Simulation summary

Calculations on the (112) surface of SnCoCu₂Se₄ in I-42m, No. 121 (2.5 Se (out of 3 Se) termination above Se, from the bulk band edges) with hybrid DFT (HSE06) yield an EA of 5.22 eV.
With r²SCAN with HSE06 band edges, we obtain for the V_{S} defect in MgNa₆S₄ in P6₃mc, No. 186 (Wyckoff 2b, x = 1/3, y = 2/3, z = 0.06, at the chemical potential limit most favourable to the defect) (remark: further charges may be stable) a formation energy E_f of the defect with charge +2 for a Fermi level at the top of the valence band of -3.34 eV, a formation energy E_f of the defect with charge +1 for a Fermi level at the top of the valence band of -1.45 eV and a formation energy E_f of the defect with charge 0 for a Fermi level at the top of the valence band of 1.17 eV.
With r²SCAN with HSE06 band edges, we obtain for the Ho_{K} defect in K₃CO₃F in R-3c, No. 167 a N_unpaired (excluding 4f, q = +2) of 0.00, a N_unpaired (excluding 4f, q = +1) of 1 and a N_unpaired (excluding 4f, q = 0) of 0.00.
Calculations on O vacancy in Lu4Zr3O12 in P1 (site 1a at 0.57 0.12 0.46) with r²SCAN with HSE06 band edges (remark: further charges may be stable) yield a number of unpaired electrons in the +2 charge state of 0.00, a number of unpaired electrons in the +1 charge state of 1, a number of unpaired electrons in the 0 charge state of 0.00, a number of unpaired electrons in the -1 charge state of 1 and a number of unpaired electrons in the -2 charge state of 0.00.
Calculations on the Cl_{O} defect in Ta₂Ba₄O₉ in P6₃/m, No. 176 (Wyck. 12i, x/a = 0.11, y/b = 0.36, z/c = 0.61) with r²SCAN with HSE06 band edges (remark: further charges may be stable) yield a ZPL energy for hole capture by the 0 charge state of 4.31 eV, a Franck–Condon relaxation energy on hole trapping by the 0 charge state of 1.17 eV, a mean energy of the phonons coupled to hole capture by a centre of charge 0 of 53 meV, a classical activation energy for non-radiative capture of a hole by the defect with charge 0 of 2.12 eV, a vertical emission energy for radiative hole capture by the 0 state of 3.14 eV and a 300 K emission peak width (FWHM) for capture of a VBM hole by the 0 charge state of 0.67 eV.
Calculations on the La_{Ca} defect in CdCa₉O₁₀ in C2/m, No. 12 (4h site at (0, 0.3, 0.5)) with DD-RSH-CAM (remark: further charges may be stable) yield a charge-state transition level (+1/-1) referenced to the VBM of 5.79 eV and a charge-state transition level (+1/-1) under the CBM of 0.71 eV.
Calculations on a random solid solution of Ru₀.₀₆₇Ga₀.₉₃₃P in F-43m, No. 216 with DFT (r2SCAN) yield an average Ga–P bond length of 2.36 angstrom and an average Ru–P bond length of 2.26 angstrom.
Calculations on a Li_{Zn}-V_{Zn} pair in ZnGaInO₄ in P2/m, No. 10 (chemically ordered alloy) with PBE0 (remark: the host may rearrange around Li_Zn–v_Zn(0)) yield a charge-state transition level (0/-2) referenced to the VBM of 2.01 eV.